DFT results

With GAM, we obtain for Ti2GaC (No. 160) (+1% uniaxial strain along [1-100]) an electronic DOS in a window of about ±0.2 eV centered on the Fermi energy of 0.321 states/eV per atom and a Fermi velocity averaged over the Fermi surface of 4.499 10⁵ m/s.
With GGA-PBEsol, we obtain for AgAu4InSn2 (Pmm2) a V/N of 19.6 Å³ per atom.
With LAK, we obtain for TiW2Cu (No. 99) a calculated energy band gap of 0.00 eV.
With GGA-PBEsol, we obtain for chalcopyrite CuTlTe2 a V/N of 30.7 Å³ per atom.